Computed values

Within DLPNO-CCSD(T)/CBS//B3LYP-D4 plus ωB97M-V/SMD solvation, aqueous HF₂⁻ attack on the Si-H bond of the H-rich nitride or polysilazane model cluster SiH(NH₂)₂-H (3 additional explicit water molecules, 1 M etchant, associative mechanism) (remark: this method missed its lab check; probably overstates the barrier, as another protonated group would leave first) is found to have a Gibbs free energy barrier at 25 °C (largest rise from the reactants or any preceding minimum) of 97.8 kJ mol⁻¹ and a log₁₀(k_TST/s⁻¹) per bond (25 °C, [etchant] = 1 M) of -4.3.
the aqueous cleavage of the Si-O bond of Si(OH)3-OH by water (helped by NH4⁺) (1 M etchant, 3 more waters treated explicitly, associative channel, distinct from the lowest-lying path found) was studied in DLPNO-CCSD(T)/CBS//B3LYP-D4 plus ωB97M-V/SMD solvation (remark: this method missed its lab check), where its Gibbs free energy barrier at 25 °C (largest rise from the reactants or any preceding minimum) equals 99.3 kJ mol⁻¹.